Simulation summary

According to r²SCAN, BeHF (I212121) (-1% biaxial strain in the (100) plane) has a static k value of 3.6.

According to rev-vdW-DF2, WPt2Cu (P4/mmm) (-1.5% biaxial strain in the (100) plane) has an electronic DOS in a window of about ±0.2 eV centered on the Fermi energy of 0.454 states/eV per atom, an average band velocity magnitude at EF of 5.404 10⁵ m/s, an E(ε) − E(0) of 9.000 meV atom⁻¹ and a mean in-plane normal stress in the tension-positive convention of -6.693 GPa.

At the LDA level, LiKSO₄ (I4̄) (remark: doubtful) shows a directional harmonic mean hole mass ⟨1/mh*⟩⁻¹ of 6.976 m₀.

According to PBE0-1/3, InAl2NP2 (Imm2) has a calculated band gap Eg of 2.97 eV.

According to GGA-PBEsol, TaRuCoAl (P4mm) has an E_f of -0.49 eV atom⁻¹.

At the r²SCAN level, HfPdSi (P-62m) shows a polycrystalline transverse sound velocity of 2.796 km s⁻¹ and a Debye temperature ΘD from the average sound velocity of 368.4 K.

At the r²SCAN+SOC level, Mo₃Cu₂ (I4/mmm) shows an electronic DOS in a window of about ±0.2 eV centered on the Fermi energy of 0.825 states/eV per atom.

According to mTASK, Rb₃YBr₆ (R3̄) has a calculated smallest direct gap of 6.689 eV.

At the GGA-PBEsol level, MgHfF₆ (Fm3̄m) (remark: doubtful) shows a directional harmonic mean hole mass ⟨1/mh*⟩⁻¹ of 3.397 m₀.

According to HSE06+BSE, zinc-blende AlN (at 4 GPa) has a real part of the complex refractive index at 589 nm with excitonic effects of 2.255. As measured, AlN (wurtzite, P63mc) at ambient pressure has a refractive index of 2.15 (300 K, infrared).

According to rVV10, TiSn₂S₄Se₂ (P3̄m1) has an elastic stiffness c33 of 36.78 GPa, an elastic stiffness c44 of 8.92 GPa and a νH of 0.267.

According to HSE06, Ba3MoO6 (C2/m) (+1% biaxial strain in the (010) plane) has a calculated smallest direct gap of 3.678 eV.